Calculations on a Zn atom (bonded to 4 O; 3.95 Å from the defect) at an O vacancy (charge +2; the missing O was bonded to 2 In and 1 Zn; nearest metals Zn at 2.4 Å, Zn at 2.8 Å, In at 2.9 Å, Ga at 3.9 Å and Zn at 4.0 Å) in reduced-density amorphous InGaZnO4 (ρ = 4.75 g cm⁻³) with r2SCAN (remark: such values missed their lab check; a learned potential made the glass; includes a lasting rearrangement of the glass; the sign means little, as η is near 1) yield a QCC C_Q for Zn-67 of 12.7 MHz and a η_Q of 0.92.